Computed values

| Compound | Case | Functional | Remark | Result |
|---|---|---|---|---|
| substrate-free HfO₂ film with a thickness of 6 cation layers, cut parallel to the (001) plane of the polar Pca21 crystal | polar axis c, 1×2 cell, with 2 × (OH⁻ added on the positive face and H⁺ added on the negative face), doped with 1 Ti for Hf per 52 Å² cell, dopants in the middle layers | one-shot HSE06 on r2SCAN+rVV10 orbitals and geometries | not checked against measurements; sensitive to the arrangement of H; the k-mesh can miss a band edge | ionisation potential at the positive polar surface 7.61 eV; ionization potential (IP) of the negative polar face 6.53 eV; electron affinity χ of the positively poled surface 2.38 eV; EA of the negatively polarized surface 1.31 eV; calculated band-gap energy (counting any surface states) 5.2 eV |
| InGaZnO₄ in the amorphous phase | O atom (bonded to 1 In, 1 Ga and 1 Zn; 3.35 Å from the defect) at an O vacancy holding one H (charge +1; as H on metal; the missing O was bonded to 1 In, 2 Ga and 1 Zn; nearest metals Ga at 1.9 Å, Zn at 2.1 Å, In at 2.3 Å, Ga at 2.5 Å and Ga at 2.9 Å) | LAK on r2SCAN geometries | such values missed their lab check; a learned potential made the glass | ¹⁷O quadrupole coupling C_Q (eQV_zz/h) 5.16 MHz |